[HSE06] Mg7In2 (space group P-31m, no. 162) (remark: doubtful: it includes the strain energy of another functional's geometry): formation enthalpy = -0.05 eV/atom
[PBEsol] Lu3Te2SeH3 (space group R32, no. 155): formation enthalpy = -1.19 eV/atom
[PET-OMat-S (machine-learned potential)] InGa4N4Sb (space group Imm2, no. 44): formation enthalpy = -0.18 eV/atom
[r2SCAN] ordered In0.6Al0.2Ga0.2P (space group Pm, no. 6): formation enthalpy = -0.44 eV/atom
[r2SCAN] ScAuAg (space group P4/mmm, no. 123): formation enthalpy = -0.62 eV/atom
[PET-OMAD-S (machine-learned potential)] Ca5Pd2 (space group C2/c, no. 15): formation enthalpy = -0.47 eV/atom
[r2SCAN] Ti8Ta6Al (space group R-3): formation enthalpy = 0.01 eV/atom
[r²SCAN+rVV10] CsO3Cl (space group R3m) (remark: doubtful: it includes the strain energy of another functional's geometry): formation enthalpy = -0.92 eV/atom [experiment: formation enthalpy = -411.7 kJ/mol (298.15 K)]
[r²SCAN+D3(BJ)-ATM] Ba2ThCu2Se5 (space group C2/m): formation enthalpy = -1.69 eV/atom
[HSE06+D3(BJ)] Mo3ReS6Te2 (space group Pmm2, no. 25): formation enthalpy = -0.75 eV/atom
[PET-OMat-S (machine-learned potential)] Co7CuAg2 (space group Amm2, no. 38): formation enthalpy = 0.21 eV/atom
[HSE06] ordered MoAs0.25P1.75 (space group P1, no. 1) (remark: doubtful: it includes the strain energy of another functional's geometry): formation enthalpy = -0.57 eV/atom
[vdW-DF-cx] TaW2Sn (space group Ama2, no. 40) (remark: doubtful: it includes the strain energy of another functional's geometry): formation enthalpy = 0.18 eV/atom
[r2SCAN] Pd2Pt3Te (space group C2/m): formation enthalpy = -0.09 eV/atom
[PBEsol] Mo8CP3 (space group P422): formation enthalpy = -0.23 eV/atom
[PET-MAD-S 1.6 (machine-learned potential)] K4Bi3SbS4Se4 (space group Cm, no. 8): formation enthalpy = -0.91 eV/atom
[MACE-MPA-0 (machine-learned potential)] Ta12FeOsRu2 (space group Cm, no. 8): formation enthalpy = -0.18 eV/atom
[PBEsol] In5P4Sb (space group Imm2): formation enthalpy = -0.15 eV/atom
[rev-vdW-DF2] Mg2RuIn (space group P63/mmc, no. 194) (remark: doubtful: it includes the strain energy of another functional's geometry): formation enthalpy = -0.04 eV/atom
[optB88-vdW] La2PdCuGe2 (space group P-6m2, no. 187) (remark: doubtful: it includes the strain energy of another functional's geometry): formation enthalpy = -0.79 eV/atom
[r2SCAN] SrPtZn (space group P-62m, no. 189): formation enthalpy = -0.71 eV/atom
[PBEsol] Zn2Cd2STe3 (space group Cmm2): formation enthalpy = -0.42 eV/atom
[TM] RbBiF6 (space group R-3, no. 148) (remark: doubtful: it includes the strain energy of another functional's geometry): formation enthalpy = -2.29 eV/atom
[MACE-MPA-0 (machine-learned potential)] Pb4SnSe5 (space group C2/m): formation enthalpy = -0.55 eV/atom